{"formula": "2H-zinc(II) sulfide", "case": "neutral Cu interstitial (Cu(i)), 36-atom simulation cell, S-rich chemical potentials", "xc": "PET-OMat-S+D3(BJ) (machine-learned potential)", "formation enthalpy [eV]": 2.11}
{"formula": "WFe2Al", "sg": "P4/mmm", "case": "(110) surface, 4.0 Å film", "xc": "optB86b-vdW", "net spin moment [μB/atom]": 0.37}